- amorphous Al2O3 with 7.2 F per nm², surface O atom (bonded to 2 Al, and to B of the adsorbate; 0.3 Å below the adsorbate-free surface's top heavy atom) beside intact adsorbed BCl3, coverage 0.90 per nm²: r2SCAN+rVV10 (remark: one small patch, and a learned potential made the glass; the surface is metastable, as it has a lower form; partly dissociated, with a bond stretched by over 18%; at best metastable, as a reacted form is lower; a bond of the surface opens) smallest bonded O–Al distance 1.84 Å, d_max(O–Al) 1.92 Å, substrate–adsorbate bond distance d(O–B) 1.41 Å